An O atom (bonded to 2 Ga and 1 Zn at 1.82 to 2.14 Å) in low-density a-InGaZnO₄ model with ρ = 5.24 g·cm⁻³ (melt-quench model no. 3, without defects) was studied in HSE06 on r2SCAN geometries (remark: such values missed their lab check; a learned potential made the glass), where its ¹⁷O QCC (C_Q) equals -5.96 MHz.